crystal & space group & case & method & remark & work function [eV] & lab value \\
\hline
ZrTiSe$_{4}$ & P2/m & ultrathin sheet, 3 layers thick & PBE+D3(BJ) & - & 5.36 & - \\
BaHg & Pm-3m & (110) slab, 17.3 Å thick & r²SCAN & - & 2.53 & - \\
Nb & - & (110) film, about 12 Å thick, with Ni for the outermost Nb & GGA-PBEsol & - & 4.24 & - \\
TaNb2C3 & P-3m1 & (10-10) surface, 5.5 Å film & GGA-PBE & - & 4.02 & - \\
CuSnO2 & P4mm & sheet, 1 layer & LDA & doubtful & 5.45 & - \\
hexagonal VSi$_{2}$ & - & (0001) slab, 4.2 Å thick & r²SCAN & - & 4.36 & VSi2 (P6222): work function = 3.2 eV (298 K) \\
SrPdCdGa$_{2}$ & P4/nmm & (100) slab, 8.8 Å thick & GGA-PBE & - & 3.49 & - \\
Au & - & slab model of the (111) surface, t ≈ 7 Å, outermost Au atoms replaced with Fe & revPBE & - & 4.01 & - \\